Calculated properties

| crystal | case | theory | remark | Ce incorporation energy per Ce (fluorite CeO2 in, monoclinic HfO2 out) [eV per Ce] | doping-induced change in the vacuum level difference (dopant-side surface minus opposite surface) [eV] |
|---|---|---|---|---|---|
| T-phase (P42/nmc) Hf0.5Zr0.5O2 (101) film with 6 layers of metal ions and vacuum on both sides | indexed on a 3.6 × 3.6 × 5.2 Å cell, Hf and Zr in alternate planes, bare, doped with 1 Ce for Hf per 45 Å² cell, dopants in the second cation layer | PBEsol on r2SCAN+rVV10 geometries | not checked against measurements | 0.248 | -0.04 |